Compound & Space group & Functional & Result \\
\hline
Be2Mg2N2O & No. 166 & r²SCAN+rVV10 & atomic volume 8.0 Å³/atom \\
(001) CdNa2O4Si surface & No. 121 & r2SCAN meta-GGA & surface formation energy 0.99 J m-2 \\
AlHfO6V & No. 8 & r2SCAN meta-GGA & heat of formation -3.10 eV per atom \\
AlBiMnSc2 & No. 63 & r²SCAN+rVV10 & atomic volume 20.6 Å³/atom \\
As2CuMgY & No. 156 & r²SCAN+rVV10 & shear modulus 46 GPa; Young's modulus 115 GPa \\
Ag4O5Te & No. 2 & HSE06 hybrid DFT & calculated smallest direct band-gap energy Eg,dir 1.02 eV \\
AsCaK8O24ReSrW4 & No. 146 & HSE06 hybrid DFT & calculated smallest direct band-gap energy Eg,dir 4.16 eV; crystal density 4.38 g/cm3; formation energy ΔEcp relative to the most competing phases 39 meV atom⁻¹ \\
N3W2Zr3 & No. 129 & r2SCAN meta-GGA & shear modulus 161 GPa; Young's modulus 404 GPa \\